First-principles data

At the B3LYP-D4/C-PCM with 12 explicit outer waters level, [Co(C2H6O7P2)(H2O)4] in water (octahedral, quartet, ligand bound by 2 phosphoryl O, protonated at alcohol O and phosphoryl O ×2; ligand, in any protonation state: 1-hydroxyethane-1,1-diphosphonate) shows a Co–O(ligand phosphoryl) bond distance (mean) of 2.120 Å, an average Co–O distance to the coordinated water molecules of 2.151 Å, a nHB donated to outer-shell waters of 8 and a number of H-bonds accepted from outer-shell waters of 6.